Computed values

At the r2SCAN+rVV10 level, Ca3Na2Br8 [C2/m] (at 300 K) shows a frequency below which heat is carried in 100 nm grains (50%) of 29 cm-1 and a frequency below which heat is carried in 100 nm grains (90%) of 115 cm-1.
According to r2SCAN and r2SCAN+rVV10, Se2O2F2 [C2] has a largest Pockels coefficient of 21.2 pm/V, a largest n3r of 223 pm/V and a largest n3r over the permittivity along the field of 20.2 pm/V.
According to r2SCAN+rVV10, chalcopyrite-ordered GaSb0.5As0.5 has a highest phonon frequency of 270 cm-1, a highest longitudinal phonon frequency at gamma of 270 cm-1, a mean phonon frequency of 164 cm-1, a Debye temperature of the mean phonon frequency of 315 K, a widest phonon gap of 8 cm-1 and a zero point energy of 30.5 meV/atom.
According to HSE06 + SOC, p-type transport in LiSbF4 [P213] (remark: The holes are so heavy that they may hop rather than move in bands, which the calculation assumes) has a Seebeck coefficient at 300 K (doping 1e+18 per cm³) of 807 μV/K, a Seebeck coefficient at 300 K (doping 1e+19 per cm³) of 608 μV/K, a Seebeck coefficient at 300 K (doping 1e+20 per cm³) of 410 μV/K and a Seebeck coefficient at 300 K (doping 1e+21 per cm³) of 208 μV/K.
At the HSE06 + SOC level, p-type transport in Ti2Y2O5S2 [I4/mmm] shows a highest power factor over relaxation time (300 K) of 5.3 ×10¹⁰ W/(m K² s), a highest power factor over relaxation time (600 K) of 17 ×10¹⁰ W/(m K² s) and a highest power factor over relaxation time (900 K) of 37 ×10¹⁰ W/(m K² s).
According to HSE06 + SOC, p-type transport in ZnCdGe2P4 [I-4] has a Seebeck coefficient at 600 K (doping 1e+18 per cm³) of 622 μV/K, a Seebeck coefficient at 600 K (doping 1e+19 per cm³) of 425 μV/K, a Seebeck coefficient at 600 K (doping 1e+20 per cm³) of 239 μV/K and a Seebeck coefficient at 600 K (doping 1e+21 per cm³) of 92 μV/K.
According to r2SCAN + SOC, p-type transport in RbBS2 [R-3c] has a Seebeck coefficient at 600 K (doping 1e+18 per cm³) of 667 μV/K, a Seebeck coefficient at 600 K (doping 1e+19 per cm³) of 468 μV/K, a Seebeck coefficient at 600 K (doping 1e+20 per cm³) of 274 μV/K and a Seebeck coefficient at 600 K (doping 1e+21 per cm³) of 100 μV/K.
According to r2SCAN+rVV10 and r2SCAN, AsOF3 [P1] (remark: signs depend on the cell's orientation) has a piezoelectric stress coefficient (e21) of 0.04 C/m², a piezoelectric stress coefficient (e22) of 0.25 C/m², a piezoelectric stress coefficient (e23) of 0.03 C/m², a piezoelectric stress coefficient (e24) of 0.04 C/m², a piezoelectric stress coefficient (e25) of 0.00 C/m² and a piezoelectric stress coefficient (e26) of 0.00 C/m².
According to r2SCAN+rVV10, InNbO3 [R-3] has an energy above hull of 87 meV/atom, a cohesive energy of 5.90 eV/atom and a density of 5.05 g/cm³.
According to r²SCAN, YCd4O10B3 [Cm] has a refractive indices for light polarised (at θ = 20° from z and φ = 180° from x) of 1.851, a refractive indices for light polarised (along b) of 1.892 and a refractive indices for light polarised (at θ = 70° from z and φ = 0° from x) of 1.926.
At the r²SCAN level, NiHfSi [F-43m] shows a mean on site force constant (Hf) of 240 N/m, a mean on site force constant (Ni) of 190 N/m and a mean on site force constant (Si) of 164 N/m.
At the r2SCAN + SOC level, electrons in Bi2MgSnO6 [R3] shows a Seebeck coefficient at 300 K (doping 1e+18 per cm³) of -576 μV/K, a Seebeck coefficient at 300 K (doping 1e+19 per cm³) of -379 μV/K, a Seebeck coefficient at 300 K (doping 1e+20 per cm³) of -193 μV/K and a Seebeck coefficient at 300 K (doping 1e+21 per cm³) of -58 μV/K.
At the HSE level, hexagonal CsMgPO4·6H2O shows an electronic permittivity of 2.25, a refractive index of 1.50, a birefringence of 0.011, a reflectance below the gap of 0.040 and an electronic polarisability of 16.9 Å³ per formula unit.
According to r²SCAN, olivine-type ScLiSiO4 has a vibrational free energy (50 K) of 83 meV/atom, a vibrational free energy (100 K) of 82 meV/atom, a vibrational free energy (200 K) of 77 meV/atom, a vibrational free energy (298 K) of 64 meV/atom, a vibrational free energy (600 K) of -6 meV/atom and a vibrational free energy (1000 K) of -152 meV/atom.
At the r²SCAN level, AlCaSiN3 [P21] shows an isochoric specific heat at 298 K of 0.696 J/(g K).
According to r²SCAN, CoMoB [Pnma] has a mean phonon frequency (Mo) of 215 cm-1, a mean phonon frequency (Co) of 262 cm-1 and a mean phonon frequency (B) of 527 cm-1.
According to r2SCAN+rVV10, RuBr3 [P63/mcm] has an energy of formation of -0.40 eV per atom. Measurements on RuBr3 (phase not stated) find a formation enthalpy of -138 kJ/mol (298.15 K).
At the r²SCAN level, Li3P7 [P212121] shows a rms displacement at 298 K (Li, a) of 0.173 Å, a rms displacement at 298 K (Li, b) of 0.172 Å, a rms displacement at 298 K (Li, c) of 0.174 Å, a rms displacement at 298 K (P, a) of 0.125 Å, a rms displacement at 298 K (P, b) of 0.131 Å and a rms displacement at 298 K (P, c) of 0.134 Å.
At the r²SCAN level, W2Ca2SrBa3O12 [P1] shows a mean longitudinal polar phonon of 61 meV.
According to HSE06 + SOC, p-type transport in Ca3SiN3F [C2/c] has a Seebeck coefficient at 300 K (doping 1e+18 per cm³) of 685 μV/K, a Seebeck coefficient at 300 K (doping 1e+19 per cm³) of 487 μV/K, a Seebeck coefficient at 300 K (doping 1e+20 per cm³) of 294 μV/K and a Seebeck coefficient at 300 K (doping 1e+21 per cm³) of 126 μV/K.
At the r2SCAN + SOC level, p-type transport in AlPrO3 [Pm-3m] shows a Seebeck coefficient at 900 K (doping 1e+18 per cm³) of 810 μV/K, a Seebeck coefficient at 900 K (doping 1e+19 per cm³) of 612 μV/K, a Seebeck coefficient at 900 K (doping 1e+20 per cm³) of 415 μV/K and a Seebeck coefficient at 900 K (doping 1e+21 per cm³) of 228 μV/K.
According to r2SCAN+rVV10, CdPb2I6 [P-31m] has a mean phonon frequency (Pb) of 60 cm-1, a mean phonon frequency (Cd) of 74 cm-1 and a mean phonon frequency (I) of 72 cm-1.
At the r²SCAN level, A15 CoV3 shows a plasma energy of 3.5 eV, a root mean square Fermi speed of 0.35 ×10⁶ m/s, a coupling weighted logarithmic mean phonon energy of 26 meV, a coupling weighted root mean square phonon energy of 28 meV, a lambda times mean square phonon energy of 210 meV² and a phonon energy below which half of lambda lies of 26 meV.
At the r²SCAN level, InBa2O3F [P4/nmm] shows a rms displacement along one axis at 298 K (Ba) of 0.092 Å, a rms displacement along one axis at 298 K (In) of 0.074 Å, a rms displacement along one axis at 298 K (O) of 0.115 Å and a rms displacement along one axis at 298 K (F) of 0.163 Å.